## Be3Ga2Si6O18 (C2)
DFT (r2SCAN) results
bulk modulus: 66 GPa

## NbMo4As4 (niobium molybdenum arsenide) (I4/m, tetragonal)
DFT (r2SCAN) results
bulk modulus: 157 GPa

## CuVO4 (Imma)
r²SCAN+U+rVV10 results
bulk modulus: 106 GPa

## La3Ga3Mo2O12 (lanthanum gallium molybdenum oxide) (Ia-3d, cubic)
DFT (r2SCAN) results
bulk modulus: 156 GPa

## SrSnTe2 (strontium tin telluride) (R-3m, rhombohedral)
r²SCAN+rVV10 results
bulk modulus: 41 GPa

## Ca2As2O5 (Pnma, orthorhombic)
DFT (r2SCAN) results
bulk modulus: 64 GPa

## Pt-Au-Pb compound Pt3AuPb4 (P-3m1, trigonal)
DFT (r2SCAN) results
bulk modulus: 89 GPa

## Ni3P2 (nickel phosphide) (I4/mmm, tetragonal)
DFT (r2SCAN) results
bulk modulus: 166 GPa

## Sr2Bi3FeO12 (P-1)
DFT (r2SCAN) results
bulk modulus: 112 GPa

## BaZr4Tc3Sb (P4/nmm)
DFT (r2SCAN) results
bulk modulus: 65 GPa

## Ti3Nb2WO14 (titanium niobium tungsten oxide) (C2/m, monoclinic)
r²SCAN+rVV10 results
bulk modulus: 130 GPa

## CaAl2O4 (calcium aluminum oxide) (R-3m, rhombohedral)
DFT (r2SCAN) results
bulk modulus: 155 GPa

## HgZnGa3As3Se2 (P1, triclinic)
r²SCAN+rVV10 results
bulk modulus: 67 GPa

## KSiAsTe (P21/c, monoclinic)
DFT (r2SCAN) results
bulk modulus: 20 GPa

## Ti3BO (Pmn21, orthorhombic)
DFT (r2SCAN) results
bulk modulus: 193 GPa

## Nb-Ga compound NbGa3 (I4/mmm, tetragonal)
r²SCAN+rVV10 results
bulk modulus: 141 GPa

## Na-Ni-In compound NaNi6In13 (I-4m2, tetragonal)
DFT (r2SCAN) results
bulk modulus: 81 GPa

## Ta8C5 (tantalum carbide) (P63mc, hexagonal)
DFT (r2SCAN) results
bulk modulus: 274 GPa

## AgCu2PS4 (Pmn21, orthorhombic)
DFT (r2SCAN) results
bulk modulus: 77 GPa

## Sr3Rh8O16 (Pmm2)
DFT (r2SCAN) results
bulk modulus: 104 GPa

## Ta-Re-Co-Al compound Ta2ReCoAl2 (C2/m, monoclinic)
DFT (r2SCAN) results
bulk modulus: 217 GPa

## Ca3FeScSi3O12 (Ia-3, cubic)
r²SCAN+U results
bulk modulus: 149 GPa

## Ti-Ni-Cu compound TiNiCu (I4mm, tetragonal)
DFT (r2SCAN) results
bulk modulus: 175 GPa

## TlGaTe2 (C2/c)
r²SCAN+rVV10 results
bulk modulus: 24 GPa